{"compound": "AlAs (F-43m) at a substitutional Be doping level of 6.8×10²⁰ cm⁻³ (Al-site dopant fraction x = 3.12%)", "system": "non-SOC calculation, ordered array of neutral impurities, host at its undoped r2SCAN lattice constants", "method": "TASK on r2SCAN geometries", "remark": "the same calculation in HSE06 missed its lab check", "theoretical change in the band gap on doping (between the host-like band edges) [eV]": -0.022}
{"compound": "SiH2I2(ad) → SiHI2(ad) + H(ad) on Co/Si-terminated CoSi(100) precovered with 5.1 × 10¹⁴ I atoms/cm²", "system": "1.17 nm² surface supercell", "method": "harmonic transition-state theory on RPBE//rev-vdW-DF2", "remark": "it may split as it lands; the layer rearranges into a higher form than its reference, and a lower one may exist; the search may have missed a lower arrangement of the layer; the reactant is unbound in this method, so this means little", "log10 of the forward rate constant in s⁻¹ (200 °C)": -3.8, "log10 of the forward rate constant in s⁻¹ (300 °C)": -0.9, "log10 of the forward rate constant in s⁻¹ (400 °C)": 1.2}
{"compound": "cubic Y2O3", "space_group": "No. 206", "system": "F_O-Zr_Y complex, lowest-energy configuration for each charge state", "method": "HSE06", "remark": "not checked against measurements", "relaxation volume (charge 0) [Å³]": 0.8, "slope of the formation energy with tensile biaxial strain in the (001) plane (charge 0, minimum over orientations) [meV/%]": -31, "slope of the formation energy with tensile biaxial strain in the (001) plane (charge 0, maximum over orientations) [meV/%]": 10, "slope of the formation energy with tensile strain under uniaxial stress along [110] (charge 0, minimum over orientations) [meV/%]": -33, "slope of the formation energy with tensile strain under uniaxial stress along [110] (charge 0, maximum over orientations) [meV/%]": 41}
{"compound": "InSb (F-43m) at a substitutional Ga doping level of 4.5×10²⁰ cm⁻³ (In-site dopant fraction x = 3.12%)", "system": "regular array of uncharged dopant atoms, r2SCAN+rVV10-optimized cell of the undoped host, spin-orbit effects omitted", "method": "TASK on r2SCAN geometries", "remark": "not checked against measurements", "band velocity relative to the undoped band's (corrected for the array's band folding, conduction band, at the level that one electron per dopant would reach)": 1.01, "spectral weight kept by the unfolded band (conduction band, at the level that one electron per dopant would reach) [%]": 99, "share of the band on Ga (conduction band, at the level that one electron per dopant would reach) [%]": 3.2, "share of the band on the replaced atom before doping (conduction band, at the level that one electron per dopant would reach) [%]": 1.5}
{"compound": "MgZnSe2", "space_group": "P-4m2", "system": "Fe on Zn's site, an ordered alloy", "method": "r2SCAN+rVV10 with HSE06 band edges", "remark": "this method missed its lab check on levels", "zero phonon line (electron capture at charge +1) [eV]": 1.89, "relaxation energy (electron capture at charge +1) [eV]": 0.28, "mean phonon energy (electron capture at charge +1) [meV]": 30, "lower bound on the Huang Rhys factor (electron capture at charge +1)": 9.1, "classical barrier to nonradiative capture (electron capture at charge +1) [eV]": 2.36, "emission width at 300 K (electron capture at charge +1) [eV]": 0.30}
{"compound": "the reaction SiClI* → SiI* + Cl* on Si-terminated HfSi(210) (axes b < c < a)", "method": "rev-vdW-DF2", "Cl-Si distance in the transition state (breaking bond) [Å]": 2.95, "magnitude of the transition state's imaginary frequency (rigid slab) [cm-1]": 71, "net Bader charge on the adsorbate in the transition state [e]": -0.87, "zero-point correction to the forward barrier [eV]": -0.01}
{"compound": "bare β-Ga2O3 (010) surface", "system": "surface Ga atom (bonded to 3 O, and to O of the adsorbate; 0.1 Å below the adsorbate-free surface's top heavy atom) beside intact adsorbed acetylacetone (enol), coverage 0.73 × 10¹⁴ cm⁻²", "method": "r2SCAN ΔSCF on r2SCAN+rVV10 geometries", "remark": "its lab check passed, but had no case like this; the surface is metastable, as it has a lower form; its calibration, in a metal, may not carry over; at best metastable, as a reacted form is lower; a bond of the surface opens", "core-level Ga 2p3/2 binding energy (from the vacuum level of the adsorbate-free surface, calibrated to one measured line) [eV]": 1122.86}
{"compound": "Sb substituting for Hf in free-standing monolayer 1T-HfS2", "method": "dielectric-dependent range-separated hybrid r2SCAN", "highest stable charge [e]": 1, "lowest stable charge [e]": -1}
{"compound": "gas-phase dissociative ionization e⁻ + HiPr-fmd → (CH3)2CHNHCHNC(CH3)2⁺ + H + 2 e⁻", "system": "parent molecule: N,N'-diisopropylformamidine", "method": "CCSD(T)//ωB97X-D3(BJ)", "thermochemical threshold energy at 0 K [eV]": 8.93}
{"compound": "an O vacancy with added 2 H near the interface of GeO2 on Ge(001)", "system": "0.4 Å into the amorphous GeO2 from interface 1", "method": "HISS", "remark": "one site in one model; the same calculation in HSE06 missed its lab check", "transition level above valence band of Ge (+2/0) [eV]": 0.13}
{"compound": "bare, unpassivated (101) surface of the anatase polymorph of TiO2", "system": "C atom (bonded to 3 H and C) of intact adsorbed acetic acid, coverage 0.86 × 10¹⁴ cm⁻²", "method": "r2SCAN+rVV10", "bond length C-H [Å]": 1.09, "bond length C-C [Å]": 1.49, "height above the adsorbate-free surface's top heavy atom [Å]": 3.0}
{"compound": "Ag diffusion in bulk Cu", "method": "RPBE+D4", "remark": "the same calculation in r2SCAN missed its lab check", "activation energy including any defect formation [eV]": 2.35}
{"compound": "ZrSi2", "space_group": "No. 63", "system": "H_i-V_Zr complex", "method": "r2SCAN", "remark": "not checked against measurements", "formation energy relative to that of H's most stable site (extreme Zr-rich limit, where a native defect costs no energy) [eV]": 3.59, "formation energy relative to that of H's most stable site (extreme Si-rich limit, where a native defect costs no energy) [eV]": 0.00, "formation energy relative to that of H's most stable site (chemical potentials midway between their two extremes) [eV]": 1.24}
{"compound": "hydrogen-covered Si(001)-(2×1) surface, apart from the reaction site, with one phosphorus atom directly underneath that site", "system": "reaction SiH2Cl2(g) → SiH2Cl* + Cl* (dissociative adsorption) at the two atoms of one dimer (bare Si and bare Si), surface cell area 2.36 nm²", "method": "HSE06-D3(BJ)//r2SCAN+rVV10", "remark": "r2SCAN+rVV10 missed its lab check on barriers; a lower path may exist; its electronic state is in doubt", "activation barrier (from the adsorbed state) [eV]": 0.25, "overall barrier (largest rise from any state to a later one) [eV]": 0.25}
{"compound": "one adsorbed Ga atom on an Zn(0001) substrate", "method": "r2SCAN+rVV10", "remark": "this method missed its lab check on barriers", "hopping diffusion barrier in the easiest direction [eV]": 0.020}
{"compound": "SiC", "space_group": "No. 186", "system": "interstitial sodium at the basal 90° Shockley partial with an carbon core, 4H polytype, Burgers vector 1/3⟨1-100⟩, line along ⟨11-20⟩, glide plane (0001), core structure: glide set, with the single-period reconstruction, one defect per 12.3 Å of line", "method": "HSE06 on r2SCAN geometries", "remark": "the same calculation in r2SCAN missed its lab check in Si; the clean core has a lower form, which was corrected for", "binding energy to the dislocation (positive if they attract, Fermi level 0.51 eV above the valence band) [eV]": 2.11, "binding energy to the dislocation (positive if they attract, Fermi level 2.61 eV above the valence band) [eV]": 3.03}
{"compound": "RuH(PF3)4 + CH4 abstraction channel of the gas-phase RuH2(PF3)4 + CH3 reaction", "method": "ωB97X-D3(BJ)", "Ru-H distance (reacting bond in the first reactant) [Å]": 1.63, "Ru-H Mayer bond order (reacting bond in the first reactant)": 0.80, "Hirshfeld charge on the Ru in the first reactant [e]": -0.03}
{"compound": "a-In–Ga–Zn–O with cation ratio In:Ga:Zn = 4:1:1", "system": "O atom (bonded to 4 In; 2.60 Å from the defect) at an O vacancy holding two H (charge +2; as one H on metal and a hydroxyl; the missing O was bonded to 4 In; nearest metals In at 2.1 Å, In at 2.3 Å, In at 2.5 Å, In at 2.6 Å and Ga at 3.3 Å)", "method": "r2SCAN", "remark": "such values missed their lab check; a learned potential made the glass", "quadrupole coupling C_Q of ¹⁷O [MHz]": -2.94, "field-gradient asymmetry η": 0.88}
{"compound": "the gas-phase protolysis Co(CH2CHCH2)(CO)3 + CH3CH(CH3)OH → Co(CH3CH(CH3)O)(CO)3 + CH3CHCH2", "method": "ωB97X-D3(BJ)", "Co-C distance (reacting bond in the first reactant) [Å]": 1.99, "Co-C Mayer bond order (reacting bond in the first reactant)": 1.93, "Hirshfeld charge on the Co in the first reactant [e]": -0.02, "H-O distance (reacting bond in the second reactant) [Å]": 0.96, "H-O Mayer bond order (reacting bond in the second reactant)": 0.98}
{"compound": "OH-terminated MgO(111) with a bridging OH density of 13.1 nm⁻²", "system": "C atom (bonded to 3 H and In; one of 3 alike) of intact adsorbed InMe3, coverage 1.09 × 10¹⁴ cm⁻²", "method": "PBEsol ΔSCF on r2SCAN+rVV10 geometries", "remark": "not checked against measurements", "core-level C 1s binding-energy shift (relative to C bonded to 3 H and In in gaseous InMe3) [eV]": -2.47}
{"compound": "polar orthorhombic (Pca21) HfO2 with Gd on 6.25% of the cation sites and compensating vacancies on 1.56% of the O sites", "system": "(001) film, +1% biaxial strain, one Hf30Gd2O63 SQS, lowest-barrier unconstrained switching path found, 32 f.u.", "method": "r2SCAN", "remark": "not checked against measurements; the path passes a structure below both polar states", "switching barrier [meV per formula unit]": 16.0}
{"compound": "amorphous In-Ga mixed oxide with a molar In-to-Ga ratio of 1:5", "system": "In atom (bonded to 5 O at 2.11 to 2.20 Å), defect-free, melt-quenched sample 7", "method": "LAK on r2SCAN geometries", "remark": "such values missed their lab check, which had only other elements; a learned potential made the glass", "quadrupole coupling C_Q of ¹¹⁵In [MHz]": 135}
{"compound": "a free-standing (100) film of 6 cation layers cut from antipolar orthorhombic (Pbca) Hf0.5Zr0.5O2", "system": "indexed on a 10.0 × 5.2 × 5.1 Å cell, Hf and Zr in alternate planes, with 1 × (3 O replaced by 2 N) on each face per 27 Å² cell", "method": "r2SCAN on r2SCAN+rVV10 geometries", "remark": "not checked against measurements; the bare film is only metastable", "energy change from the bare film (per 3 O replaced by 2 N, taking up NH3 and giving off H2O, negative if favorable) [eV]": 5.062}
{"compound": "Zr–O bond cleavage by H3PO4 in the zirconium silicate cluster model ZrF3-OSi(OH)3 in aqueous solution", "system": "+3 explicit H₂O, c(etchant) = 1 mol/L, metal first coordinates the entering group, alternative to the most favorable path found", "method": "ωB97M-V/C-PCM//B3LYP-D4", "remark": "this method missed its lab check; the metal has fewer neighbors than in many solids, so may react far more easily than its film; the metal may hold too few waters; ωB97M-V's barriers on metals are below measured ones; forms with a further bridge, which can be much lower, were left out", "Gibbs energy barrier at 25 °C (largest rise from the reactants or any minimum reached first) [kJ/mol]": 38.3}
{"compound": "In2O3 (Ia-3) doped on In sites at an atomic ratio Ce/(Ce + In) = 6.25% (1.9×10²¹ cm⁻³)", "system": "periodically repeated neutral dopants, site with 6 O neighbors and point symmetry 2, r2SCAN lattice constants of the pristine host, no SOC", "method": "HSE06 on r2SCAN geometries", "remark": "not checked against measurements; another form is close in energy, and other methods may prefer it; one dopant per cell can't show mixed charge states; dopant states pin the Fermi level, so the carrier count is an estimate", "number of free electrons per dopant": 0.16}
{"compound": "gaseous ScEt3", "system": "name: triethylscandium", "method": "r2SCAN-D4//ωB97X-D3(BJ)", "remark": "not checked against measurements", "vertical ionization energy [eV]": 7.37, "adiabatic ionization energy [eV]": 6.87, "adiabatic electron affinity (the anion is rearranged) [eV]": 0.37, "anion vertical detachment energy (the anion is rearranged) [eV]": 0.80}
{"compound": "a-In–Ga–Zn–O with cation ratio In:Ga:Zn = 1:4:1", "system": "In atom (neighbours O at 2.10, 2.12, 2.13, 2.15, 2.18 and 2.47 Å; nearest metal Ga at 3.04 Å), defect-free, melt-quenched sample 8", "method": "LAK ΔSCF on r2SCAN geometries", "remark": "not checked against measurements; a learned potential made the glass", "core-level In 3d binding-energy shift (relative to its element's mean in the defect-free film) [eV]": -0.23}
{"compound": "interstitial H near the HfSiO4/Si(001) interface", "system": "0.2 Å into the amorphous HfSiO4 from interface 2, the lower (001) face of Si against HfSiO4, bonded to 2 Si at charge +1, bonded to 1 Si at charge -1", "method": "HSE06", "remark": "one site in one model; this method missed its lab check", "transition level above valence band of Si (+1/0) [eV]": 0.47, "transition level below conduction band of Si (+1/0) [eV]": 0.65, "transition level above valence band of amorphous HfSiO4 (+1/0) [eV]": 3.81, "transition level below conduction band of amorphous HfSiO4 (+1/0) [eV]": 2.09, "transition level above valence band of Si (0/-1) [eV]": 0.71, "transition level below conduction band of Si (0/-1) [eV]": 0.42}
{"compound": "cleavage of AlH2(CH3)* into AlH(CH3)* and H* on Al/Cu-terminated η2-CuAl(001) (setting with b shortest and a longest)", "method": "rev-vdW-DF2", "Al-H distance in the transition state (breaking bond) [Å]": 2.45, "magnitude of the transition state's imaginary frequency (rigid slab) [cm-1]": 346, "net Bader charge on the adsorbate in the transition state [e]": -0.10, "zero-point correction to the forward barrier [eV]": -0.07}
{"compound": "reaction Pt(CH3)2(cod)(g) + 10 N2H4(g) → Pt(s) + 10 HCN(g) + 9 H2(g) + 10 NH3(g)", "system": "cod: 1,5-cyclooctadiene", "method": "rev-vdW-DF2", "remark": "this method missed its lab check, putting depositions too far uphill", "electronic reaction energy [eV]": 3.23, "reaction free energy with each gas at 1 bar (200 °C) [eV]": -12.24, "reaction free energy with each gas at 1 bar (300 °C) [eV]": -14.84, "reaction free energy with each gas at 1 bar (400 °C) [eV]": -17.46}
{"compound": "the gas-phase dissociative electron attachment e⁻ + B(CH2tBu)Cl2 → BCl2⁻ + CH2tBu", "method": "CCSD(T)//ωB97X-D3(BJ)", "remark": "not checked against measurements", "thermochemical threshold energy at 0 K [eV]": 2.97}
{"compound": "hafnon (HfSiO4)", "system": "Si_Hf-V_O complex, charge +1, spin 1/2, about Cs symmetry, nucleus: Si with 3 O at 1.62 to 1.63 Å, with the most spin", "method": "HSE06", "remark": "this charge is never the stable one", "net spin on the atom (in its Voronoi cell) [electrons]": 0.592, "net s spin on the atom (in its PAW sphere) [electrons]": 0.079, "net p spin on the atom (in its PAW sphere) [electrons]": 0.137, "net d spin on the atom (in its PAW sphere) [electrons]": 0.023}